With r2SCAN+rVV10 shifted to the HSE06 gap, we obtain for Cs2KGaP2 (Ibam) a n(0) of 2.53, an electronic part of the relative permittivity (ε$_{el}$) of 6.39, a refractive index at a wavelength of 589 nm of 3.05, a static electronic birefringence of 0.123, a birefringence at a wavelength of 589 nm of 0.222 and a threshold energy for direct absorption of 1 per micrometer of 2.06 eV.
Calculations on La$_{6}$PtO$_{12}$ (#148) with r2SCAN yield a net magnetic moment μ of 0.11 μ_B/atom.
With r2SCAN, we obtain for Nb$_{4}$BBi$_{2}$ (#87) a Nb-4d N(E$_{F}$) per eV per Nb atom of 0.41, a B-2p N(E$_{F}$) per eV per B atom of 0.044, a Bi-6s N(E$_{F}$) per eV per Bi atom of 0.021 and a Bi-6p N(E$_{F}$) per eV per Bi atom of 0.16.
With r2SCAN+rVV10, we obtain for KNbOBr$_{4}$ (#5) an in-plane effective electron mass m*$_{e}$,∥ of 1.5 m0, a density of states effective mass for electrons of 5.5 m0, a CB effective density of states at 300 K of 3.3e+20 cm^-3, an energy difference between the first and second conduction bands of 0.64 eV, an effective hole mass of 2.9 m0 and an in-plane m$_{h}$* of 2.3 m0.
Calculations on Na$_{3}$IBr$_{2}$ (#71) with r2SCAN+rVV10 yield an E_above_hull of 13 meV atom⁻¹, an atomisation energy per atom of 2.98 eV atom⁻¹, a mass per unit volume of 3.51 g/cm³ and a DFT+SOC formation energy of -1.671 eV atom⁻¹.
With r2SCAN, we obtain for Sr$_{2}$Pd$_{5}$As$_{4}$ (#69) a Bader volume averaged over Sr sites of 20.0 Å³, a Bader volume averaged over Pd sites of 20.5 Å³ and a Bader volume averaged over As sites of 21.0 Å³.
With r2SCAN+U, we obtain for YMnTeO6 (C2/c) a hole effective mass m$_{h}$* at 3° from [100] of 5.7 m0.
With r2SCAN+rVV10, we obtain for C$_{2}$H$_{8}$Br$_{2}$Si$_{2}$ (#61) a silicon electric field gradient (V$_{zz}$) of 8.80 ×10²¹ V/m², an EFG asymmetry parameter η at the Si site of 0.14, a carbon electric field gradient (V$_{zz}$) of 1.07 ×10²¹ V/m², an EFG asymmetry parameter η at the C site of 0.54, a bromine electric field gradient (V$_{zz}$) of 40.5 ×10²¹ V/m² and an EFG asymmetry parameter η at the Br site of 0.07.
With HSE06, we obtain for Y$_{4}$GeTe$_{2}$Se (#10) a theoretical E$_{g}$^SOC of 0.00 eV.
With r2SCAN, we obtain for K$_{2}$Sn$_{2}$Si$_{2}$O$_{7}$ (#164) an energy separation between the two highest valence bands of 1.24 eV.
With r2SCAN, we obtain for Mg$_{3}$Pt$_{3}$In$_{2}$ (#193) a Bader volume averaged over Mg sites of 6.9 Å³, a Bader volume averaged over Pt sites of 32.4 Å³ and a Bader volume averaged over In sites of 16.3 Å³.
With r2SCAN shifted to the HSE06 gap, we obtain for NaCuAlF$_{6}$ (#163) an ordinary refractive index at 589 nm of 1.40 and an index of refraction for c-polarized light (589 nm) of 1.37.
Calculations on Mg6AlBi (Amm2) with r2SCAN yield an Al 3p electron count per atom (filled states) of 3.2, an aluminum 3p band centre (filled states only, Fermi level at zero) of -2.68 eV, a Bi 6s electron count per atom (filled states) of 1.9, a bismuth 6s band centre (filled states only, Fermi level at zero) of -11.45 eV, a Bi 6p electron count per atom (filled states) of 4.4 and a bismuth 6p band centre (filled states only, Fermi level at zero) of -3.48 eV.
With r2SCAN, we obtain for BaPt2Ga (Pmmn) a bulk modulus B$_{0}$ of 68 GPa.
Calculations on HfIr$_{2}$Au (#123) with r2SCAN yield a reflectivity for light of wavelength 450 nm of 57 %, a reflectivity for light of wavelength 550 nm of 51 %, a reflectivity for light of wavelength 633 nm of 50 % and a reflectivity for light of wavelength 650 nm of 50 %.
With r2SCAN, we obtain for Cu$_{2}$AsO$_{5}$ (#63) a Cu 3d electron count per atom (filled states) of 9.1, a Cu 3d-band center vs. VBM (occupied states) of -2.79 eV, an As 4s electron count per atom (filled states) of 0.7, an As 4s-band center vs. VBM (occupied states) of -10.00 eV, an As 4p electron count per atom (filled states) of 1.2 and an As 4p-band center vs. VBM (occupied states) of -6.13 eV.
Calculations on PdAu6Al (Amm2) with r2SCAN yield a real dielectric function ε$_{1}$(633 nm) of -11 and an imaginary part of the dielectric constant at a wavelength of 633 nm of 10.
Calculations on CrNi$_{5}$Rh$_{2}$ (#139) with r2SCAN yield a magnetization of 0.055 T and a spin polarisation at the Fermi level of -69 %.
With r2SCAN, we obtain for Y2Pt3ZnAl4 (P-4m2) a formation energy per atom of -1.04 eV atom⁻¹.
Calculations on NbCoRhZn (#216) with r2SCAN yield a bulk modulus B$_{0}$ of 200 GPa.
With r2SCAN, we obtain for ZnGaAlF$_{6}$ (#149) an energy separation between the two highest valence bands of 1.85 eV.
With r2SCAN, we obtain for NaFeTc2O8 (C2/m) a Curie temperature of 337 K, a T$_{MFA}$ of 550 K, a θ$_{CW}$ of 550 K and a magnon band width of 140 meV.
With r2SCAN, we obtain for SrSc$_{2}$Ga$_{4}$ (#71) a real dielectric function ε$_{1}$(633 nm) of 0.75 and an imaginary part of the dielectric constant at a wavelength of 633 nm of 14.
With r2SCAN, we obtain for HfTa3N6 (P21/m) an average Bader charge of Hf of 2.34 e, an average Bader charge of Ta of 2.57 e and an average Bader charge of N of -1.68 e.
Calculations on the 119Sn Mössbauer spectrum of LaGaSn (P3m1) with r2SCAN yield an isomer shift (IS) at the Sn site relative to CaSnO$_{3}$ or SnO$_{2}$ of 1.84 mm/s, a quadrupolar splitting for Sn of 0.53 mm/s, a tin electric field gradient (V$_{zz}$) of -6.38 ×10²¹ V/m² and an EFG asymmetry parameter η at the Sn site of 0.00.
Calculations on Ti$_{4}$Fe$_{2}$Ga$_{5}$ (#10) with r2SCAN + spin-orbit coupling yield a spin contribution to the magnetization of 0.07 T.
Calculations on CaZn$_{7}$Al$_{5}$ (#44) with r2SCAN yield a reflectivity for light of wavelength 450 nm of 77 %, a reflectivity for light of wavelength 550 nm of 77 %, a reflectivity for light of wavelength 633 nm of 77 % and a reflectivity for light of wavelength 650 nm of 76 %.
With r2SCAN, we obtain for PrInO3 (Pnma) an elastic constant C$_{44}$ of 61.9 GPa, an elastic constant C$_{55}$ of 63.1 GPa and an elastic constant C$_{66}$ of 83.1 GPa.
With r2SCAN, we obtain for VFeRuPt (Pmmm) a G of 106 GPa, a Young's modulus E of 273 GPa, a Poisson coefficient of 0.28, a mass per unit volume of 12.2 g/cm³, a B of 210 GPa and an elastic anisotropy (universal index) of 1.2.
With r2SCAN+rVV10, we obtain for TlAtCl$_{4}$ (#70) a magnitude of the Cl quadrupole coupling constant of 39.6 MHz and a highest ν$_{NQR}$(Cl) of 20.0 MHz.
With r2SCAN, we obtain for CaPdSi2 (Immm) a formation energy per atom of -0.62 eV atom⁻¹.
With HSE06, we obtain for LiBS2O8 (Pc) a theoretical E$_{g}$^dir of 8.54 eV and a theoretical E$_{g}$^SOC of 8.53 eV.